Calculated properties

trigonal lithium niobate, In replacing Nb; DD-RSH-CAM (remark: this charge state isn't settled); off-center displacement of In (charge state +1): 0.24 Å